Calculated properties

Mn5Co6Ga in Cmmm, neutral Co vacancy | r2SCAN | change of the net moment by a vacancy 3.9 μB
AlCrO3 (aluminum chromium oxide) in R-3, neutral O vacancy | r2SCAN | change of the net moment by a vacancy 0.00 μB
InSbTe3 in R3m, neutral Te vacancy | r2SCAN+rVV10 | change of the net moment by a vacancy 0.00 μB
Ag2HgSnTe2S2 in C2, neutral Ag vacancy | r2SCAN+rVV10 | change of the net moment by a vacancy 0.00 μB
AgSbTe in Pnma, neutral Ag vacancy | r2SCAN+rVV10 | change of the net moment by a vacancy 0.00 μB
Mg4TiN4 (magnesium titanium nitride) in Cmcm, neutral N vacancy | r2SCAN | change of the net moment by a vacancy 1 μB
ferroelectric LiTaO3 in R3c, neutral O vacancy | r2SCAN | change of the net moment by a vacancy 0.00 μB
Zr5TiN6 (zirconium titanium nitride) in C2/m, neutral N vacancy | r2SCAN | change of the net moment by a vacancy 0.00 μB
Sr4Zr4O11 in Pm, neutral O vacancy | r2SCAN+rVV10 | change of the net moment by a vacancy 0.00 μB
Pb2Sb2Te5 in P-3m1, neutral Te vacancy | r2SCAN+rVV10 | change of the net moment by a vacancy 0.00 μB
intermetallic Ca2Mg12Pt7 in P-6, neutral Mg vacancy | r2SCAN | change of the net moment by a vacancy 0.00 μB
Sr11Ag4In9 in Cmmm, neutral In vacancy | r2SCAN | change of the net moment by a vacancy 0.00 μB
Cu2ZnIn2S5 (copper zinc indium sulfide) in I-42d, neutral Cu vacancy | r2SCAN+rVV10 | change of the net moment by a vacancy 0.00 μB
Ca2Ga2O5 in Ima2, neutral O vacancy | r2SCAN | change of the net moment by a vacancy 0.00 μB